Simulation summary

DFT-r2SCAN gives an In atom (bonded to 6 O; 3.56 Å from the defect) at interstitial H (charge -1; as H on metal; nearest metals Zn at 1.7 Å, In at 1.8 Å, Zn at 2.9 Å, Ga at 3.2 Å and In at 3.4 Å) in amorphous InGaZnO4 cooled from the melt at 270 K/ps (remark: such values missed their lab check, which had only other elements; a learned potential made the glass; usually not the lowest form at this charge; includes a lasting rearrangement of the glass; the sign means little, as η is near 1) a quadrupole coupling C_Q of ¹¹⁵In of -179 MHz and a field-gradient asymmetry η of 0.91.